An interstitial Rh atom ($\mathrm{Rh_{i}}$) in zinc blende GaAs (in its lowest form at each charge) was studied in DD-r2SCAN, where its acceptor ionization energy (0/1-) equals 0.98 eV, its pressure coefficient of the energy separation from the VBM up to the (0/-1) level equals 7 meV/GPa and its pressure coefficient of E$_{C}$ − ε(0/-1) equals 107 meV/GPa. Within r2SCAN+rVV10, a free-standing (101) film of 6 cation layers cut from tetragonal (P42/nmc) ZrO2 (indexed on a 3.6 × 3.6 × 5.2 Å cell, bare, doped with 2 La for Zr and 1 O vacancy per 45 Å² cell, dopants in the second cation layer) (remark: not checked against measurements; the doped film is only metastable) is found to have a mean doping-induced bond-vector change in cation layer 1 from the dopant-side face of 0.54 Å, a mean doping-induced bond-vector change in cation layer 2 from the dopant-side face of 0.41 Å, a mean doping-induced bond-vector change in cation layer 3 from the dopant-side face of 0.16 Å, a mean doping-induced bond-vector change in cation layer 4 from the dopant-side face of 0.06 Å, a mean doping-induced bond-vector change in cation layer 5 from the dopant-side face of 0.03 Å and a mean doping-induced bond-vector change in cation layer 6 from the dopant-side face of 0.03 Å. gaseous AlBrI (name: bromoiodoaluminium) was studied in binary-encounter-Bethe (BEB) theory on Hartree-Fock orbitals with an ωB97M-V threshold (remark: this method missed its lab check), where its total electron-impact ionization cross section at the peak equals 12.4 Å². Within RPBE//r2SCAN+rVV10, the ligand transfer F* + Hacac → acac* + HF, which hands acac to a top Al atom (originally bonded to 5 F) on amorphous AlF3 (1.39 nm² cell) (remark: not checked against measurements; one site of one small amorphous model) is found to have an E$_{ads}$ before reaction (negative = bound) of -1.02 eV, a ΔE$_{rxn}$ (separated reactants → adsorbed products, before desorption) of -0.23 eV and an energy change of reaction at infinite separation of reactants and products, using the lowest-energy form of the surface found of 0.07 eV.